Simulation summary

- Ga₃AlO₆ (Cm, #8), -1% isotropic strain within the (010) plane: GFN1-xTB (tight binding) energy relative to the unstrained cell 1.746 meV/atom, mean in-plane stress, positive in tension -2.566 GPa
- Al₃V₃N₈ (R3̄m, #166), -4.5% isotropic strain within the (0001) plane: DFT (PBE) energy relative to the unstrained cell 55.38 meV/atom, mean in-plane stress, positive in tension -20.45 GPa
- W6Mo (Fmmm), +1.5% uniaxial strain along [010], other dimensions held: PET-OMat-S (machine-learned potential) energy relative to the unstrained cell 5.100 meV/atom, uniaxial stress, positive in tension 6.670 GPa
- Y₃TiO₆ (P6̄2m, #189), +2.25% isotropic strain within the (0001) plane: DFT (r2SCAN) (remark: doubtful) energy relative to the unstrained cell 7.671 meV/atom
- GeSi₅ (Pm, #6), shear strain of +2.4% between the [010] and [001] directions: MACE-MPA-0 (machine-learned potential) energy relative to the unstrained cell 1.540 meV/atom, shear stress 0.987 GPa
- HfZrSn₂Se₈, sheet, both in-plane lattice constants changed by -1.5%: PET-OMAD-S (machine-learned potential) energy relative to the unstrained cell 4.203 meV/atom, mean in-plane stress, positive in tension -1.117 N/m
- BC₂N (P222₁, #17), -0.8% isotropic strain within the (010) plane: DFT (r2SCAN) (remark: doubtful: it includes the strain energy of another functional's geometry) energy relative to the unstrained cell 3.469 meV/atom
- InGa₇Se₄S₄ (Cm, #8), +2% uniaxial deformation along [010], cell otherwise fixed: PET-OMAD-S+D3(BJ) (machine-learned potential) energy relative to the unstrained cell 2.624 meV/atom, uniaxial stress, positive in tension 1.853 GPa